HfAuCuIn (space group F-43m) was studied in PET-OMAD-S (machine-learned potential), where its bulk modulus B<sub>0</sub> equals 133 GPa.